First-principles data

DFT-LDA run on rhombohedral Ta2Nb2C3Si [R3m], +1.5% uniaxial strain along [0001] finished: mean transverse strain = -0.414 %